Cs3KAg2Sb2 (Pm, #6) was studied in HSE06, where its mean distance from the Sb site to its 2 nearest neighbours equals 2.707 Å.